Calculated properties

HSE06 hybrid DFT run on tetragonal rutile O2Sn, tin-site bismuth, charge 0, spin 1/2, about D2h symmetry, nucleus: Sn with 6 O at 2.06 to 2.07 Å, 5.73 Å from the atom with the most spin, mean of 8 alike (remark: the isotropic part lacks core polarization) finished: isotropic component of the tin-119 hyperfine tensor = -40.5 MHz, anisotropic ¹¹⁹Sn hyperfine coupling constant b (A∥ = a + 2b) = -0.30 MHz
r2SCAN on HSE06 geometries run on monoclinic HfO2 [P21/c], La on Hf's site next to Sn on Hf's site, charge 0, spin 1/2, about C1 symmetry, nucleus: Sn with 6 O at 2.00 to 2.13 Å, part of the defect, 2.79 Å from the atom with the most spin (remark: the isotropic part lacks core polarization) finished: isotropic component of the tin-119 hyperfine tensor = 72.2 MHz, anisotropic ¹¹⁹Sn hyperfine coupling constant b (A∥ = a + 2b) = 3.54 MHz